r2SCAN+rVV10 gives K2PaU2Se6 (C2/m) a nearest-neighbour bond length d(Pa–Se) of 2.88 Å, a nearest-neighbour bond length d(U–Se) of 2.94 Å and a nearest-neighbour bond length d(K–Se) of 3.30 Å.
r2SCAN+rVV10 gives Ba2Au4BiSb3 (P-4m2) a nearest-neighbour bond length d(Au–Sb) of 2.68 Å, a nearest-neighbour bond length d(Au–Bi) of 2.89 Å and a nearest-neighbour bond length d(Ba–Au) of 3.59 Å.
r2SCAN+rVV10 gives Ba2Se4Si (#62) a nearest-neighbour bond length d(Si–Se) of 2.24 Å and a nearest-neighbour bond length d(Ba–Se) of 3.21 Å.
r2SCAN+U predicts that Ba3Cr2NpO9 (#164) has a nearest-neighbour bond length d(Cr–O) of 1.98 Å, a nearest-neighbour bond length d(Np–O) of 2.07 Å and a nearest-neighbour bond length d(Ba–O) of 2.76 Å.
r²SCAN predicts that Si2TiZr (#11) has a shortest Si–Si distance of 2.41 Å, a nearest-neighbour bond length d(Ti–Si) of 2.61 Å and a nearest-neighbour bond length d(Zr–Si) of 2.68 Å.
r²SCAN gives ZrSi2-type Ge2Lu a shortest Ge–Ge distance of 2.53 Å and a nearest-neighbour bond length d(Lu–Ge) of 2.88 Å.
r2SCAN+rVV10 gives Au3Bi2Sn (#63) a shortest Au–Au distance of 2.78 Å, a nearest-neighbour bond length d(Au–Sn) of 2.84 Å and a nearest-neighbour bond length d(Au–Bi) of 2.97 Å.
r²SCAN predicts that CaSSeY (#160) has a nearest-neighbour bond length d(Y–S) of 2.79 Å, a nearest-neighbour bond length d(Ca–S) of 2.82 Å and a nearest-neighbour bond length d(Y–Se) of 2.89 Å.
r2SCAN+rVV10 predicts that Rb2AcSbTe4 (P2/m) has a nearest-neighbour bond length d(Sb–Te) of 3.13 Å, a nearest-neighbour bond length d(Ac–Te) of 3.31 Å and a nearest-neighbour bond length d(Rb–Te) of 3.59 Å.
r²SCAN gives Y5IrIn4 (P4/mmm) a nearest-neighbour bond length d(Y–Ir) of 2.96 Å and a nearest-neighbour bond length d(Y–In) of 3.26 Å.
r²SCAN predicts that Au6HfTi (#25) has a shortest Au–Au distance of 2.79 Å, a nearest-neighbour bond length d(Ti–Au) of 2.83 Å and a nearest-neighbour bond length d(Hf–Au) of 2.86 Å.
r2SCAN+rVV10 gives AgIn4Se8Sn (#160) a nearest-neighbour bond length d(Ag–Se) of 2.60 Å, a nearest-neighbour bond length d(In–Se) of 2.63 Å and a nearest-neighbour bond length d(Sn–Se) of 2.73 Å.
r²SCAN gives C4IrSr3 (#12) a shortest C–C distance of 1.29 Å, a nearest-neighbour bond length d(Ir–C) of 1.96 Å and a nearest-neighbour bond length d(Sr–C) of 2.72 Å.
r²SCAN predicts that Ni5Ta (#65) has a shortest Ni–Ni distance of 2.46 Å and a nearest-neighbour bond length d(Ta–Ni) of 2.52 Å.
r²SCAN predicts that SnNbF6 (C2/m) has a nearest-neighbour bond length d(Nb–F) of 1.98 Å and a nearest-neighbour bond length d(Sn–F) of 2.39 Å.
r²SCAN gives NiPt14Sb (#65) a nearest-neighbour bond length d(Ni–Pt) of 2.68 Å, a nearest-neighbour bond length d(Pt–Sb) of 2.69 Å and a shortest Pt–Pt distance of 2.71 Å.
r²SCAN predicts that Al2SiZr (#63) has a nearest-neighbour bond length d(Al–Si) of 2.57 Å and a nearest-neighbour bond length d(Zr–Si) of 2.73 Å.
r²SCAN predicts that NiRh4Pt5 (Pmmm) has a shortest Pt–Pt distance of 2.62 Å, a nearest-neighbour bond length d(Ni–Rh) of 2.67 Å and a nearest-neighbour bond length d(Rh–Pt) of 2.72 Å.
r2SCAN+rVV10 gives HgLuRbTe3 (#63) a nearest-neighbour bond length d(Hg–Te) of 2.77 Å, a nearest-neighbour bond length d(Lu–Te) of 3.06 Å and a nearest-neighbour bond length d(Rb–Te) of 3.68 Å.
r²SCAN gives CoGe2SrZn (#119) a nearest-neighbour bond length d(Co–Ge) of 2.50 Å, a nearest-neighbour bond length d(Zn–Ge) of 2.50 Å and a nearest-neighbour bond length d(Sr–Ge) of 3.25 Å.
r2SCAN+rVV10 predicts that Ba2Au2BiAs (P-6m2) has a nearest-neighbour bond length d(Au–As) of 2.74 Å, a nearest-neighbour bond length d(Au–Bi) of 2.74 Å and a nearest-neighbour bond length d(Ba–Au) of 3.49 Å.
r2SCAN+U predicts that Cs2RbCeF6 (P21/c) has a nearest-neighbour bond length d(Ce–F) of 2.30 Å, a nearest-neighbour bond length d(Rb–F) of 2.75 Å and a nearest-neighbour bond length d(Cs–F) of 2.98 Å.
r²SCAN gives Dy2ZnS4 (Pnma) a nearest-neighbour bond length d(Zn–S) of 2.28 Å and a nearest-neighbour bond length d(Dy–S) of 2.71 Å.
r2SCAN+U predicts that CeMoO6Zr (#102) has a nearest-neighbour bond length d(Mo–O) of 2.02 Å, a nearest-neighbour bond length d(Zr–O) of 2.08 Å and a nearest-neighbour bond length d(Ce–O) of 2.20 Å.
r²SCAN gives AuIrS2 (#166) a nearest-neighbour bond length d(Au–S) of 2.30 Å and a nearest-neighbour bond length d(Ir–S) of 2.37 Å.
r²SCAN gives AlBiO6Rh (#163) a nearest-neighbour bond length d(Al–O) of 1.89 Å, a nearest-neighbour bond length d(Rh–O) of 1.96 Å and a nearest-neighbour bond length d(Bi–O) of 2.17 Å.
r²SCAN predicts that Al3Ba3Ga2 (#194) has a nearest-neighbour bond length d(Ga–Al) of 2.69 Å and a nearest-neighbour bond length d(Ba–Ga) of 3.42 Å.
r²SCAN gives MgPt2Ti (#123) a nearest-neighbour bond length d(Ti–Pt) of 2.73 Å and a nearest-neighbour bond length d(Mg–Pt) of 2.78 Å.
r²SCAN gives Fe4Ir5Ga (P4/mmm) a nearest-neighbour bond length d(Fe–Ir) of 2.58 Å and a nearest-neighbour bond length d(Ir–Ga) of 2.60 Å.
r²SCAN gives La2Ni5Si3 (#72) a nearest-neighbour bond length d(Ni–Si) of 2.31 Å and a nearest-neighbour bond length d(La–Ni) of 3.03 Å.
r²SCAN predicts that Ca4SbSi (#123) has a nearest-neighbour bond length d(Ca–Si) of 3.07 Å and a nearest-neighbour bond length d(Ca–Sb) of 3.22 Å.
r2SCAN+rVV10 gives C6H5AgN2S (#19) a nearest-neighbour bond length d(C–H) of 1.08 Å, a nearest-neighbour bond length d(C–N) of 1.17 Å, a nearest-neighbour bond length d(C–S) of 1.65 Å and a nearest-neighbour bond length d(Ag–N) of 2.20 Å.